Calculations on In2GaAlAsP3 in Pmm2 with PET-OMat-S (machine-learned potential) yield a vt (polycrystal) of 2.907 km s⁻¹ and a θD from elastic constants of 332.8 K. Calculations on Ag2GeS3(010) in Cmc21 (7.0 Å film) with DFT-PBE yield a CBM depth below vacuum of 4.51 eV. With DFT (r2SCAN), we obtain for the (110) surface of CoAl7 in P2/m (12.1 Å film) a calculated E_gap of 0.00 eV. Calculations on the (100) surface of TiMoN (titanium molybdenum nitride) in I-4m2 (6.4 Å film) with PET-MAD-S 1.6 (machine-learned potential) yield a surface energy per unit area of 2.23 J/m^2. With HSEsol, we obtain for chromium at the nickel position (Cr_{Ni}) in NiCO3 in R-3c (1 in 8) a calculated largest spacing between adjacent energy levels near the Fermi level of 1.748 eV, a calculated ε(lowest unoccupied) − ε(highest occupied) of 1.602 eV, a total magnetization of the cell of 2 Bohr magnetons and a highest spin moment of any atom of 3.628 Bohr magnetons. With AM05, we obtain for B2 IrAl (remark: doubtful) a density of electronic states g(E) within roughly 0.4 eV on either side of the Fermi level of 0.255 states/eV per atom. With RPBE, we obtain for the (11-20) surface of Li2FCl in P3m1 (10.7 Å film) (remark: doubtful: it includes the strain energy of another functional's geometry) a surface energy per unit area of -0.08 J/m^2. With DFT (r2SCAN), we obtain for Sc substituting for Nb in Nb2WMo in P2/m (25% Sc) a density of electronic states g(E) within roughly 0.4 eV on either side of the Fermi level of 0.892 states/eV per atom. With DFT-PBEsol, we obtain for neutral antisite titanium on the magnesium sublattice (Ti_{Mg}) in geikielite (MgTiO3) (40-atom cell) an average nearest-neighbor outward relaxation at the defect site of -0.065 angstrom and a maximum host-atom displacement Δr_max of 0.084 angstrom. Calculations on a neutral Sr-on-Ta antisite in double perovskite Sr2AlTaO6 in Fm-3m (40-atom cell) with DFT-PBE yield an average nearest-neighbor outward relaxation at the defect site of 0.217 angstrom and a maximum host-atom displacement Δr_max of 0.497 angstrom. With DFT-PBE, we obtain for the (11-20) surface of InAlSb2 (indium aluminum antimonide) in R3m (9.0 Å film) an E_vac − E_VBM of 4.58 eV. Calculations on a sheet of BiInSb2Te6 in Cm (1 layer) with PBE+D3(BJ) yield a cleavage energy of 0.46 J/m^2. With DFT (r2SCAN), we obtain for vacancy-ordered double perovskite Rb2PtCl6 an a-axis lattice constant of 9.988 angstrom, a crystal density of 3.858 g/cm³, a mean nearest-neighbor separation of 2.602 angstrom and an average bond length from Rb to its 12 closest atoms of 3.535 angstrom. Experiment gives it a = 9.9 Å (K2PtCl6 type (J1_1)) and a density of 3.94 g/cm³ (290.65 K). Calculations on CdHgSSe(11-20) in R3m (6.5 Å film) with DFT (LDA) yield a calculated minimum direct energy gap of 1.035 eV. Calculations on Sc2AlInN4 (scandium aluminum indium nitride) in Cm with DFT-PBE yield an incompressibility of 193 GPa. With DFT-PBEsol, we obtain for Ti4Al2CN in P-3m1 an atomic volume of 13.3 Å³ per atom. Calculations on a neutral S vacancy (site 2 of 3) in TiSnS3Se in P3m1 (24-atom cell, from the pure elements) with PBE+D3(BJ) yield a ΔEf of 3.01 eV. With DFT-PBEsol, we obtain for neutral interstitial copper (Cu_{i}) in hexagonal GeO2 (27-atom cell, Ge-rich) (remark: doubtful) a ΔEf of 2.57 eV. With DFT-PBEsol, we obtain for a (0001) thin film of Ga13C2 (gallium carbide) (about 12 Å thick, with In for the outermost Ga) a density of electronic states g(E) within roughly 0.2 eV on either side of the Fermi level of 0.317 states/eV per atom. With AM05, we obtain for the Co-Ru compound Co3Ru in Pm-3m a magnetization M of 0.74 Bohr magnetons per atom. Calculations on the (110) surface of ZnSnSb2 (zinc tin antimonide) in I-42d (6.8 Å film) with hybrid DFT (HSE06) yield a calculated E_gap of 0.33 eV. As measured, bulk ZnSnSb2 (chalcopyrite, I-42d) has a band gap of 0.4 eV. Calculations on Li4Zn4AsP3 in P-43m with PET-OMat-S (machine-learned potential) yield an incompressibility of 57 GPa. Calculations on rock-salt TiN in Fm-3m with revPBE yield a density of electronic states g(E) within roughly 0.2 eV on either side of the Fermi level of 0.406 states/eV per atom and a mean carrier speed at the Fermi energy of 7.281 10⁵ m/s. Calculations on the (100) surface of Ag-Cu-Al compound AgCu2Al3 in C2 (6.8 Å film) with DFT (r2SCAN) yield a work function φ of 4.51 eV. Calculations on gallium at the cadmium position (Ga_{Cd}) (site 2 of 4) in Cd4SeTe3 in Pm (1 in 16) with DFT-PBEsol yield a substitution energy E_sub of 0.90 eV. With DFT-PBE, we obtain for H substituting for Si in Si in Ia-3 (1 in 32) an a-axis lattice constant of 6.628 angstrom, a mean distance between the dopant and its 4 nearest neighbours of 2.394 angstrom and a lattice volume change on a per-atom basis of -1.236 %. Calculations on a neutral C interstitial in Ti4C3N in Pm-3m (32-atom cell) with DFT-PBEsol yield a maximum host-atom displacement Δr_max of 0.421 angstrom. Calculations on the (010) surface of YSc2N3 (yttrium scandium nitride) in Immm (7.0 Å film) with DFT-PBE yield a calculated minimum direct energy gap of 0.203 eV. With DFT (LDA), we obtain for a neutral aluminum vacancy (V_{Al}) in spinel CdAl2O4 in Fd-3m (28-atom cell) a total magnetization of the cell of 3 Bohr magnetons and a highest spin moment of any atom of 0.263 Bohr magnetons. With GFN1-xTB (tight binding), we obtain for Ge3CSi12 in R3 a calculated E_gap of 0.00 eV. Calculations on tungsten at the cobalt position (W_{Co}) in cubic Laves phase ZrCo2 (1 in 16) with DFT-PBEsol yield a density of electronic states g(E) within roughly 0.4 eV on either side of the Fermi level of 1.224 states/eV per atom. With PET-MAD-S 1.6 (machine-learned potential), we obtain for Be4Zn6Se3STe6 in Pm an atomic volume of 23.6 Å³ per atom.